Formula; Case; Method; Remark; Result
N on O's site near the interface of amorphous HfO2 on amorphous In3GaZn2O8; 2.6 Å into the amorphous In3GaZn2O8 from interface 1, at a site bonded to 3 In + 1 Zn; TASK; "one site in one model; includes a wider rearrangement of the stack; not converged with the cell's size; its depth differs with its charge; the same calculation in HSE06 missed its lab check"; "U_eff = E(q+1) + E(q−1) − 2E(q) at q = +4 0.37 eV; U_eff = E(q+1) + E(q−1) − 2E(q) at q = +3 0.02 eV; U_eff = E(q+1) + E(q−1) − 2E(q) at q = +2 -0.30 eV"
In-on-Si substitutional defect near the amorphous SiO2/amorphous InGaZnO4 heterointerface; site in the amorphous SiO2 film, 0.9 Å off interface 2, CN = 4 (O); HISS; "one site in one model; includes a wider rearrangement of the stack; involves a charge at which the stack's own anions bond to each other; not converged with the cell's size; the same calculation in HSE06 missed its lab check"; U_eff = E(q+1) + E(q−1) − 2E(q) at q = 0 1.13 eV
interstitial oxygen near the interface between HfSiO4 and Si(001); interface 2 (lower (001) face of Si, against HfSiO4), 0.5 Å into the Si, coordinated by 3 Si in charge state +2 and by 2 Si in charge state -2; HISS; "one site in one model; its rebonding leaves an atom further out short of a bond; not converged with the cell's size; its depth differs with its charge; the same calculation in HSE06 missed its lab check"; U_eff = E(q+1) + E(q−1) − 2E(q) at q = 0 6.86 eV
H atom in an interstitial position near the boundary between orthorhombic Hf0.5Zr0.5O2(100) and amorphous Al2O3; d = 3.5 Å from interface 1 into a-Al2O3, bonding: 1 O (q = +1), 2 Al (q = -1); TASK; "one site in one model; its depth differs with its charge; the same calculation in HSE06 missed its lab check"; U_eff = E(q+1) + E(q−1) − 2E(q) at q = 0 -3.58 eV